DFT results

Calculations on LaPd$_{2}$Sb$_{2}$ (space group P4/nmm, no. 129) with GGA-PBEsol yield an electronic DOS in a window of about ±0.2 eV centered on the Fermi energy of 0.364 states/eV per atom.
With HSEsol, we obtain for a Hf$_\text{Sc}$ center in LaScNi$_{4}$ (space group F$\bar{4}$3m, no. 216) (sublattice concentration 1/4) an electronic DOS in a window of about ±0.4 eV centered on the Fermi energy of 0.402 states/eV per atom.
Calculations on La$_{2}$OS$_{2}$ (space group Ibam, no. 72) with r²SCAN yield an a-axis length of 6.511 angstrom, a cell length b of 11.69 angstrom and a c-axis lattice parameter of 5.937 angstrom.
With HSE, we obtain for the (100) V$_{7}$Si surface (space group I4/mmm, no. 139) (slab thickness = 4.2 Å) a theoretical bandgap energy of 0.00 eV.
Calculations on the (001) surface of Sc8Ta (space group I4/mmm) (4.5 Å film) with PET-MAD-S 1.6 (machine-learned potential) yield a γ$_{surf}$ of 1.09 J m-2.
With GGA-PBEsol, we obtain for a H$_\text{i}^{0}$ center in Ba$_{2}$Ag$_{2}$SeTeF$_{2}$ (space group P4mm, no. 99) (periodic cell with 32 atoms) a theoretical ε(lowest unoccupied) − ε(highest occupied) of 0.000 eV.
Calculations on Ti$_{4}$IrAu (space group P4/mmm, no. 123) with r²SCAN yield an electronic DOS in a window of about ±0.4 eV centered on the Fermi energy of 0.521 states/eV per atom.
With LDA, we obtain for a Va$_\text{P}^{0}$ center (site 4 of 6) in In$_{5}$GaP$_{6}$ (space group Cm, no. 8) (periodic cell with 36 atoms) (remark: doubtful: the result may owe much to the strain of another method's geometry) a theoretical maximum bandgap in the neighbourhood of the Fermi energy of 0.636 eV.
With HSE, we obtain for a Cd$_\text{Ga}$ center (site 2 of 5) in Y$_{2}$PdGa$_{7}$ (space group P$\bar{4}$m2, no. 115) (sublattice concentration 1/28) a substitutional energy of 0.05 eV.
With vdW-DF3-opt1, we obtain for a Cd$_\text{Mo}$ center in molybdenum phosphide (MoP) (space group P3m1, no. 156) (sublattice concentration 1/18) an electronic DOS in a window of about ±0.4 eV centered on the Fermi energy of 0.392 states/eV per atom.
With GGA-PBEsol, we obtain for a Ga$_\text{Cd}$ center (site 2 of 2) in ordered Cd$_{0.5}$Zn$_{0.5}$O (space group P2, no. 3) (sublattice concentration 1/6) a substitutional energy of -1.60 eV.
With HISS, we obtain for the (010) surface of Sc6NiZn5 (space group Cmmm) (6.9 Å film) (remark: doubtful: it includes the strain energy of another functional's geometry) a γ$_{surf}$ of 1.57 J m-2.